{"formula": "(101) face of α-cristobalite (SiO₂) bearing 4.9 single silanols (≡Si–OH) per square nanometre", "case": "reaction O-SnCl3* + NH3 → O-SnCl2(NH2)* + HCl (co-reactant's ligand exchange; following O-H* + SnCl4 → O-SnCl3* + HCl; the grafted Sn is bonded to one O of the surface), 1.63 nm² surface cell", "xc": "HSE06-D3(BJ)//r²SCAN+rVV10 with a CCSD(T) cluster correction", "remark": "r2SCAN+rVV10 missed its lab check on barriers; a lower path may exist", "activation energy from the adsorbed state [eV]": 1.48, "barrier height measured from the separated reactants [eV]": 0.18, "reverse activation energy relative to the adsorbed products [eV]": 0.13, "overall kinetic barrier (largest E_later − E_earlier over all pairs of states, counting desorption) [eV]": 1.75}